crystal	symmetry	case	theory	result
ordered Mg0.5Zn0.5I	No. 194	-	LDA	conduction-band effective mass 0.49 m0
NaMgBN2	No. 119	-	HSEsol	calculated lowest direct band-gap energy E_dir 3.983 eV
VCoAs	No. 129	-	HSE06	electronic DOS in a window of about ±0.4 eV centered on the Fermi energy 0.617 states/eV per atom; maximum zone-centre phonon frequency ω_max of the modelled cell 325.6 1/cm
YZn2Ga2	No. 139	-	HSE06	elastic stiffness constant C33 138.8 GPa; elastic stiffness constant C44 48.44 GPa; Poisson's ratio from the Hill-averaged bulk and shear moduli 0.250; aggregate compressional wave velocity VP 4.687 km/s; polycrystalline transverse sound velocity 2.704 km/s; θD from the mean sound velocity 339.2 K
ScZrTaO6	No. 102	(001) in-plane biaxial strain of -2.4%	PBEsol	average in-plane stress (σxx + σyy)/2 (tensile > 0) -8.943 GPa
Sc3Cu2Zn	No. 123	-	LDA	V/N 16 Å3/atom
SrGeCl6	No. 225	-	PBEsol	V/N 34 Å3/atom
Na2YAsO4	No. 10	-	PBEsol	polycrystalline transverse sound velocity 3.557 km/s; θD from the mean sound velocity 501.8 K